Simulation summary

amorphous SiO2 with 4.1×10¹⁴ OH/cm², (ethylcyclopentadienyl)(pyrrolyl)ruthenium adsorbed on a full inhibitor layer of acetic acid (bound by AcOH + OH* → C2H3O2* + H2O; 3.4 per nm²), 1.45 nm² cell / transition-state theory on r2SCAN+rVV10 (remark: not checked against measurements; one patch of a glass that a learned potential made; the slab has a lower form; with estimated vibrations) / Arrhenius activation energy of molecular desorption at 250 °C: 0.64 eV / log10 of the pre-exponential for desorption of the adsorbed molecule without reaction, in s⁻¹, at 250 °C: 18.0 / log10 of the molecular desorption rate constant in s⁻¹ at 150 °C: 10.3 / log10 of the molecular desorption rate constant in s⁻¹ at 250 °C: 11.8 / log10 of the molecular desorption rate constant in s⁻¹ at 350 °C: 12.8
NH3 adsorbed on GaAs(110) with one OH on each top Ga and one H on each top As, coverage 0.74 per nm², intact / r2SCAN+rVV10 (remark: not checked against measurements; the surface is metastable, as it has a lower form; at best metastable, as a reacted form is lower in r2SCAN+rVV10; a bond of the surface opens) / adsorption energy, defined as E(adsorbate/surface) − E(surface) − E(free adsorbate): -0.71 eV
B3 aluminum arsenide, substitutional Sn on the As site / DD-RSH-CAM (remark: a charge may not be stable; this method missed its lab check) / most positive stable charge state: 2 e
alpha-Al2O3 [R-3c], Ge on Al's site, charge +1, no free-carrier scattering, 1e20 defects/cm³ / HSE06 (partly with r2SCAN force constants) + T-matrix and Boltzmann transport (remark: the same calculation in r2SCAN missed its lab check on dopants that give free carriers; the defect's scattering is probably a little low) / in-plane (⊥ c) lattice thermal conductivity at 300 K: 32.3 W/(m·K) / c-axis lattice thermal conductivity κ_L at 300 K: 33.4 W/(m·K)
amorphous In-Ga mixed oxide with a molar In-to-Ga ratio of 2:1, In atom (neighbours O at 2.10, 2.15, 2.16, 2.20, 2.25 and 2.46 Å; nearest metal In at 3.13 Å; 5.1 Å from the defect) at an O vacancy (charge +1; the missing O was bonded to 2 In and 1 Ga; nearest metals In at 1.8 Å, In at 2.1 Å, Ga at 2.6 Å, Ga at 3.2 Å and Ga at 3.4 Å) / LAK on r2SCAN geometries (remark: a learned potential made the glass; this form is never the stable one in HSE06) / atomic s spin population ρ_s in the PAW sphere: 0.005 electrons / α minus β p-electron population in the atom's PAW sphere: 0.004 electrons / n_d↑ − n_d↓ in the atom's PAW sphere: 0.001 electrons
Ca7Ni4Sn13 [P4/m, No. 83], r2SCAN structure / r2SCAN with spin–orbit coupling / average Fermi velocity: 3.89 ×10⁵ m/s
Si-O bond breaking by NH3 in the water-solvated Si(OSiH3)2(CH3)-OSiH3 cluster model of a low-permittivity organosilicate, 3 further explicit waters, etchant at 1 mol/L, associative path / ωB97M-V/SMD//B3LYP-D4 (remark: this method missed its lab check) / activation free energy at 25 °C (largest rise from the reactants or any earlier minimum): 135.2 kJ/mol / lg(k/s⁻¹) per bond from Eyring theory at 25 °C and c(etchant) = 1 mol/L: -10.9 / log k_2 (Eyring, per bond, k_2 in M⁻¹ s⁻¹, 25 °C, infinite dilution): -10.9
amorphous HfO2 with 6.7×10¹⁴ OH/cm², tetrakis(ethylmethylamido)hafnium adsorbed on a full inhibitor layer of bis(dimethylamino)dimethylsilane (bound by SiMe2(NMe2)2 + H* → SiC4H12N* + C2H7N; 1.7 per nm²), 1.19 nm² cell, gas at 10 Pa / transition-state theory on optB88-vdW//r2SCAN+rVV10 (remark: not checked against measurements; one patch of a glass that a learned potential made; with estimated vibrations) / log10 of the equilibrium fractional coverage by the intact molecule at 250 °C, ignoring reactions: -4.7
the reaction Al(CH3)2Cl* → Al(CH3)2* + Cl* on Al-terminated Al3Ta(110) / harmonic transition-state theory on RPBE//rev-vdW-DF2 (remark: the saddle is mainly another motion than the bond's breaking) / log10 of the forward rate constant in s⁻¹ at 200 °C: 7.6 / log10 of the forward rate constant in s⁻¹ at 300 °C: 8.5 / log10 of the forward rate constant in s⁻¹ at 400 °C: 9.2 / log10 of the site-normalized backward rate constant in s⁻¹ at unit coverages, 300 °C: 10.4 / log₁₀ of the surface reaction probability per collision from the gas phase at 300 °C: -4.5
amorphous In-Ga-Zn oxide (In:Ga:Zn = 4:2:3), H atom (of a hydroxyl; nearest O at 1.003 and 1.64 Å; its O has In at 2.11 Å (which has 6 O), Zn at 2.17 Å (5 O), In at 2.27 Å (6 O)) at interstitial H (charge -1; as a hydroxyl; nearest metals In at 2.6 Å, In at 2.8 Å, Zn at 2.8 Å, In at 2.9 Å and Zn at 3.0 Å) / HSE06 on r2SCAN geometries (remark: such values missed their lab check, which had only other elements; a learned potential made the glass; it may ionize in a larger cell; metals trap two of the electrons, and in HSE06 such forms are almost never as stable as charge +1) / nuclear quadrupole coupling constant C_Q of ²H: 0.189 MHz / asymmetry η_Q of the quadrupole coupling tensor: 0.04
a free-standing (210) film of 2 cation layers cut from brookite (Pbca) TiO2, indexed on a 9.2 × 5.4 × 5.1 Å cell, bare / one-shot HSE06 on r2SCAN+rVV10 orbitals and geometries (remark: not checked against measurements; one-shot gaps come out too wide in this compound; the k-mesh can miss a band edge) / electron affinity averaged over both surfaces: 3.63 eV / calculated VBM–CBM gap (counting any surface states): 4.9 eV
vapor-phase TeH(SiH3) splitting into neutral TeH and SiH3 fragments / ωB97M-V//ωB97X-D3(BJ) (remark: not checked against measurements) / bond dissociation energy (BDE) at 0 K: 2.63 eV
SiC (silicon carbide) [P63mc, No. 186], single Shockley stacking fault (1SSF) (4,2) on the (0001) plane, 6H polytype, Zhdanov numbers counted towards the Si face, under 3% compressive strain along the plane's normal, counting the work against that constant stress / r²SCAN / normal displacement across the fault (positive for expansion): -0.001 angstrom / potential energy offset for electrons across the fault, cation-face side minus anion-face side: 0.001 eV
SiH3(NMe2) adsorbed on bare β-Mo2N(001), coverage 0.69 per nm², intact / r2SCAN+rVV10 (remark: partly dissociated, with a bond stretched by over 18%; the surface is metastable, as it has a lower form; at best metastable, as a reacted form is lower in r2SCAN+rVV10) / deformation energy of the surface: 0.63 eV / molecular deformation energy on adsorption: 4.06 eV / E_int between the deformed adsorbate and surface: -8.21 eV / nonlocal correlation contribution to the adsorption energy (dispersion): -0.59 eV
Cu2Al3 [P-3m1, No. 164], 0.2 at.% excess Al / r2SCAN + transition-state theory with r2SCAN vibrations (remark: this method missed its lab check on diffusion in compounds; a lower path may exist) / E_a(Al, ∥ c, 300 °C) for net transport, non-tracer: 1.38 eV / log₁₀ of the c-axis Al diffusivity for net mass transport (not the tracer diffusivity) in cm²/s at 100 °C: -20.3 / log₁₀ of the c-axis Al diffusivity for net mass transport (not the tracer diffusivity) in cm²/s at 300 °C: -13.4 / log₁₀ of the c-axis Al diffusivity for net mass transport (not the tracer diffusivity) in cm²/s at 400 °C: -11.6 / D_0 of Al for net transport (not tracer), ∥ c: 0.06 cm²/s / activation volume for net-transport (non-tracer) diffusion of Al along the c axis: 1.01 atomic volumes
an N dangling bond (backed by two Si) near the interface of nitrided SiO2 on Si(110), 0.3 Å into the amorphous SiO2 from interface 2, total charge 0, reaction: N-H → bare N + H in a nearby bond / r2SCAN + transition-state theory with a kT/h prefactor (remark: one path at one site in one model; not checked against measurements) / common logarithm of the forward rate coefficient in s⁻¹, with zero-point correction, at 125 °C: -22.9 / common logarithm of the forward rate coefficient in s⁻¹, with zero-point correction, at 400 °C: -8.0 / common logarithm of the zero-point-corrected back-reaction rate in s⁻¹ at 125 °C: 1.2 / common logarithm of the zero-point-corrected back-reaction rate in s⁻¹ at 400 °C: 6.2
bare Cu2O(111), ordered monolayer of the thiol C12H10S (R-SH → RS* + H*, R = biphenyl-4-yl, H* on a surface anion) / r2SCAN+rVV10 on rev-vdW-DF2 geometries (remark: this kind of calculation missed its lab check; a non-stoichiometric surface may be more stable; at one density or more, the molecules pull a cation off the surface, and may etch it; at one density or more, includes a rearrangement of the surface) / surface coverage giving the lowest energy per molecule, out of 3.23 and 4.84: 3.23 molecules/nm²
amorphous 3:1:1 indium-gallium-zinc oxide, O atom (bonded to 3 In and 1 Zn; 3.40 Å from the defect) at interstitial H (charge +1; as a hydroxyl; nearest metals In at 2.6 Å, In at 2.6 Å, In at 3.0 Å, Ga at 3.2 Å and In at 3.8 Å) / r²SCAN (remark: such values missed their lab check; a learned potential made the glass) / C_Q (e²qQ/h) of ¹⁷O: 3.59 MHz / asymmetry η_Q of the quadrupole coupling tensor: 0.47
Al on Mo's site in a stack of monoclinic HfO2(010) between Mo(110) electrodes, in the electrode's outer plane at interface 1, at a site bonded to 10 Mo + 1 O, 9.4×10¹³ per cm² / HSE06 (remark: one site in one model) / atoms-in-molecules (AIM) net charge on the aluminum atom: 1.17 e
gaseous AuO, name: gold monoxide / binary-encounter-Bethe (BEB) theory on Hartree-Fock orbitals with an ωB97M-V threshold (remark: not checked against measurements; Hartree-Fock's electronic state may differ from DFT's) / total electron-impact ionization cross section at 10 eV: 0.0119 Å² / total electron-impact ionization cross section at 12 eV: 0.199 Å² / total electron-impact ionization cross section at 15 eV: 0.876 Å² / total electron-impact ionization cross section at 20 eV: 2.43 Å² / total electron-impact ionization cross section at 30 eV: 4.60 Å² / total electron-impact ionization cross section at 50 eV: 6.48 Å²
CaAg [Cmcm, No. 63], r2SCAN structure, axes a < c < b / HSE06 + Boltzmann transport with a constant mean free path (remark: not checked against measurements) / three-axis average of the transverse orbital MR at a field-mean free path product of 100 T nm: 1.8 % / three-axis average of the transverse orbital MR at a field-mean free path product of 1000 T nm: 40 % / longitudinal orbital magnetoresistance Δρ/ρ at Bℓ = 100 T nm, averaged over three axes: 0.65 % / longitudinal orbital magnetoresistance Δρ/ρ at Bℓ = 1000 T nm, averaged over three axes: 12 %
gas-phase reaction Ru(tmm)(CO)3 → Ru(tmm)(CO)2 + CO, tmm: trimethylenemethane / rev-vdW-DF2//PBE0-D3(BJ) (remark: the same calculation in ωB97M-V missed its lab check) / molar reaction enthalpy at 298 K: 195.7 kJ/mol
the aqueous reaction H3PO4 + Hf(OH)3(OHfF(OH)2) → P(O)(OH)2(OHfF(OH)2) + Hf(OH)4, undissociated molecules at 1 mol/L in pure water, no explicit solvent / LC-ωPBE-D3(BJ)/SMD//B3LYP-D4 (remark: checked against only a few measurements) / free-energy change ΔG from reactants to products at 25 °C: -17.9 kJ/mol
WC (tungsten carbide) [P-6m2, No. 187], vacancy-mediated Cu diffusion, on W's site, paired with a vacancy of W / PBEsol on r2SCAN geometries (remark: not checked against measurements) / vacancy–solute binding energy, positive for attraction: 0.60 eV
gas-phase ion-pair formation e⁻ + BCl2(OPh) → BCl(OPh)⁺ + Cl⁻ + e⁻ / r2SCAN-D4//ωB97X-D3(BJ) (remark: not checked against measurements) / thermochemical threshold at 0 K: 8.10 eV
gas-phase reaction HfCp2Cl2 + SiH3OSiOSiH3 → Hf(SiCl(OSiH3)2)Cp2Cl, second reactant: a molecular model of a twofold Si, which is a silylene; surface modeled: silica / PW6B95-D3(BJ)//ωB97X-D3(BJ) (remark: not checked against measurements) / ΔH of reaction at 298 K: -110.5 kJ/mol
amorphous In-Zn oxide (In:Zn = 2:1), In atom (neighbours O at 2.12, 2.13, 2.19, 2.31 and 2.59 Å; H at 1.82 Å; nearest metal In at 3.19 Å; 1.82 Å from the defect) at an O vacancy holding two H (charge 0; as two H on metals; the missing O was bonded to 4 In; nearest metals In at 2.1 Å, In at 2.2 Å, In at 2.7 Å, In at 3.0 Å and In at 3.5 Å) / r²SCAN (remark: such values missed their lab check, which had only other elements; a learned potential made the glass; the structure isn't a minimum in HSE06) / ¹¹⁵In quadrupolar coupling constant C_Q: 396 MHz / asymmetry η_Q of the quadrupole coupling tensor: 0.30
SiHBrI + I⁺ + 2e⁻ channel in the electron ionization of gas-phase SiHBrI2 / CCSD(T)//ωB97X-D3(BJ) (remark: not checked against measurements) / thermochemical threshold at 0 K: 13.22 eV
pristine TiN(100), reaction [C4H7O]* + Ru(chd)(CO)3 → [C4H7O]Ru(chd)(CO)2* + CO (Ru(chd)(CO)3 = tricarbonyl(1,3-cyclohexadiene)ruthenium) at a full inhibitor layer of butanal (bound by butanal → C4H7O* + ½ H2; 5.6 per nm²), 1.78 nm² cell, gas at 10 Pa / transition-state theory on rev-vdW-DF2//r2SCAN+rVV10 (remark: not checked against measurements; from a constrained structure, not a true saddle; its electronic state is in doubt; with estimated vibrations) / Arrhenius activation energy referenced to the adsorbed state at 250 °C: 5.00 eV / log k (base 10, k in s⁻¹) for the surface reaction from the adsorbed state at 250 °C: -36.8
solid Ni(C4H10O2PS2)2 (C4H10O2PS2 has SMILES CCOP(=S)([S-])OCC), molecular crystal, space group P21/c, 2 formula units per primitive cell / rev-vdW-DF2 / mean bond length ⟨d(Ni–S)⟩: 2.222 angstrom / min. intermol. S-H dist.: 2.94 angstrom / min. intermol. C-H dist.: 2.85 angstrom / min. intermol. O-H dist.: 2.65 angstrom / min. intermol. Ni-C dist.: 4.18 angstrom
cubic diamond (carbon), As at a substitutional site, net spin 0 μB at charge +1 and 1 μB at charge 0 / HISS (remark: such values missed their lab check) / vertical emission energy for radiative capture of an electron by the defect in charge state +1: 0.12 eV / E_opt (vertical), electron photoionization to the conduction band from charge 0: 0.50 eV / vertical emission energy for radiative capture of a hole by the defect in charge state 0: 5.52 eV / vertical absorption energy for exciting a valence band electron to the defect at charge +1: 5.90 eV
amorphous In-Ga oxide (In:Ga = 3:1), O atom (bonded to 2 In and 1 Ga; to 3 In and 1 Ga without the defect; 2.69 Å from the defect) at interstitial H (charge -1; as H on metal; nearest metals In at 1.8 Å, In at 1.9 Å, Ga at 3.1 Å, In at 3.2 Å and In at 3.4 Å) / r²SCAN (remark: not checked against measurements; a learned potential made the glass; usually not the lowest form at this charge; includes a lasting rearrangement of the glass; without the cell's charged background, about 0.2 eV higher per unit of positive charge; with the core hole its sign may differ) / initial-state oxygen 1s core-electron binding energy minus its mean value in the film without defects: 0.00 eV / initial-state O 1s core-level binding energy shift relative to the same atom in the defect-free structure: -0.41 eV